| Compound | Space group | Functional | Remark | E_f [eV/atom] | lab value |
|---|---|---|---|---|---|
| La6As2SbBi3 | C2/m, monoclinic | DFT-HSE06 | doubtful: it includes the strain energy of another functional's geometry | -1.50 | - |
| Ta2NbRu3GeSi2 | Amm2, orthorhombic | N12 | - | -0.69 | - |
| BiSb3Se8 | P1, triclinic | PET-MAD-S 1.6+D3(BJ) (machine-learned potential) | - | -0.26 | - |
| powellite (calcium molybdenum oxide) | - | revTPSS | doubtful: it includes the strain energy of another functional's geometry | -2.48 | formation enthalpy -1546 kJ/mol (tetragonal, 298 K) |
| WPtNi2 | I-4m2, tetragonal | MACE-MPA-0 (machine-learned potential) | - | -0.20 | - |
| CuAgGa4As2Te4 | C222, orthorhombic | DFT-r2SCAN | - | -0.35 | - |
| LaZr8 | I4/mmm, tetragonal | DFT (LDA) | doubtful: it includes the strain energy of another functional's geometry | 0.11 | - |
| Pt5Cu | C2/m, monoclinic | MACE-MPA-0 (machine-learned potential) | - | -0.07 | - |